Crystal  Theory  Remark  Result
glassy Si0.81Zr0.19O0.545N0.97  r²SCAN+rVV10  a learned potential made the glass  density 3.380 g/cm³; Young's modulus 167.821 GPa; mean coordination of the cations 4.299; mean bond length 1.823 Å; formation energy -1.799 eV/atom
glassy 35.1In2O3–37.8SnO2–27ZnO (mol%)  r²SCAN+rVV10  a learned potential made the glass  density 6.58 g/cm³
glassy 77Al2O3–12Y2O3–11K2O (mol%)  r²SCAN+rVV10  a learned potential made the glass  density 3.18 g/cm³
glassy As44S29Se27  r²SCAN+rVV10  a learned potential made the glass  density 3.773 g/cm³; Young's modulus 14.260 GPa; mean coordination 2.443; mean bond length 2.363 Å; formation energy -0.044 eV/atom
melt-quenched amorphous Co75Y25  r²SCAN  a learned potential made the glass  density 7.07 g/cm³
amorphous Al65Si35 oxide  a learned potential  -  density 2.653 g/cm³; number density 78.895 atoms/nm³; mean coordination of the cations 4.261
glassy 96.4HfO2–3.6La2O3 (mol%)  r²SCAN+rVV10  a learned potential made the glass  density 9.197 g/cm³; Young's modulus 139.930 GPa; mean coordination of the cations 6.490; mean bond length 2.135 Å; formation energy -3.736 eV/atom
glassy 94.7SiO2–5.3La2O3 (mol%)  r²SCAN+rVV10  a learned potential made the glass  density 2.691 g/cm³; Young's modulus 64.903 GPa; mean coordination of the cations 4.167; mean bond length 1.735 Å; formation energy -3.043 eV/atom
amorphous Sn65In35 oxide  r²SCAN+rVV10  a learned potential made the glass  density 6.69 g/cm³
amorphous Hf54Sc25Zr21 oxide  r²SCAN+rVV10  a learned potential made the glass  density 7.43 g/cm³
glassy 58.2SnO2–21.3Al2O3–20.6Ga2O3 (mol%)  r²SCAN+rVV10  a learned potential made the glass  density 5.388 g/cm³; Young's modulus 136.840 GPa; mean coordination of the cations 5.202; mean bond length 1.960 Å; formation energy -2.211 eV/atom
glassy 80.2ZrO2–19.8Ta2O5 (mol%)  r²SCAN+rVV10  a learned potential made the glass  density 6.44 g/cm³